When tetragonal Sc₅Si₂Te in #140 is calculated with r2SCAN, the elastic shear modulus is 48.8 GPa, the Young's modulus (Y) is 122 GPa, the ν is 0.25, the density ρ is 4.10 g/cm^3, the B is 82.5 GPa and the elastic anisotropy (universal index) is 0.37.
When cubic U₄Ru₇As₆ in #229 is calculated with r2SCAN, the elastic shear modulus is 91.1 GPa, the Young's modulus (Y) is 233 GPa, the ν is 0.28, the density ρ is 12 g/cm^3, the B is 176 GPa and the elastic anisotropy (universal index) is 0.01.
We ran r2SCAN on tetragonal Sr₂Mg₃In₄Al in #115 and found that its elastic shear modulus is 22.7 GPa, its Young's modulus (Y) is 57.5 GPa, its ν is 0.27, its density ρ is 4.51 g/cm^3, its B is 40.7 GPa and its elastic anisotropy (universal index) is 0.11.
We ran r²SCAN+rVV10 on tetragonal PtTe in #131 and found that its elastic shear modulus is 15.1 GPa, its Young's modulus (Y) is 43.1 GPa, its ν is 0.43, its density ρ is 10.2 g/cm^3, its B is 89.8 GPa and its elastic anisotropy (universal index) is 11.
When triclinic TiNbSbO₆ in #2 is calculated with r2SCAN, the elastic shear modulus is 62.7 GPa, the Young's modulus (Y) is 159 GPa, the ν is 0.27, the density ρ is 5.37 g/cm^3, the B is 109 GPa and the elastic anisotropy (universal index) is 0.49.
We ran r2SCAN on Ir2CrAl in I4/mmm and found that its elastic shear modulus is 135 GPa, its Young's modulus (Y) is 343 GPa, its ν is 0.27, its density ρ is 14.1 g/cm^3, its B is 251 GPa and its elastic anisotropy (universal index) is 0.60.
We ran r2SCAN on hexagonal Ti₆PtBi₂ in #189 and found that its elastic shear modulus is 45.0 GPa, its Young's modulus (Y) is 118 GPa, its ν is 0.31, its density ρ is 8.71 g/cm^3, its B is 103 GPa and its elastic anisotropy (universal index) is 0.52.
When Ba3Fe2Ge4O14 in C2 is calculated with r²SCAN+U, the elastic shear modulus is 35.6 GPa, the Young's modulus (Y) is 94.4 GPa, the ν is 0.33, the density ρ is 5.17 g/cm^3, the B is 88.3 GPa and the elastic anisotropy (universal index) is 1.2.
We ran r2SCAN on Ca3Al2Si2 in Immm and found that its elastic shear modulus is 38.7 GPa, its Young's modulus (Y) is 93.3 GPa, its ν is 0.21, its density ρ is 2.23 g/cm^3, its B is 51.4 GPa and its elastic anisotropy (universal index) is 0.27.
We ran r2SCAN on YPtGa2 in Cmcm and found that its elastic shear modulus is 59.6 GPa, its Young's modulus (Y) is 153 GPa, its ν is 0.28, its density ρ is 9.60 g/cm^3, its B is 114 GPa and its elastic anisotropy (universal index) is 0.67.
When tetragonal NdIrP in #109 is calculated with r2SCAN, the elastic shear modulus is 48.9 GPa, the Young's modulus (Y) is 132 GPa, the ν is 0.35, the density ρ is 10.2 g/cm^3, the B is 146 GPa and the elastic anisotropy (universal index) is 0.13.
We ran r2SCAN on YIr3P in I4mm and found that its elastic shear modulus is 82.5 GPa, its Young's modulus (Y) is 221 GPa, its ν is 0.34, its density ρ is 14 g/cm^3, its B is 224 GPa and its elastic anisotropy (universal index) is 0.38.